## Pd Σ11(113) with B
GGA-PBE results
grain boundary energy (GBE): 0.120 J m⁻²
grain boundary segregation energy: -0.463 eV per solute
segregation energy of the most weakly bound segregant: -0.463 eV
GB excess volume: 0.260 Å

## Ga3 Ge2 Ir1 Sc3 (#6)
r²SCAN results
mass per unit volume: 7.26 g/cm³
signed distance to the hull of all other phases (positive above): 65 meV atom⁻¹
cohesive energy: 4.73 eV atom⁻¹
D(E_F): 0.27 per eV per atom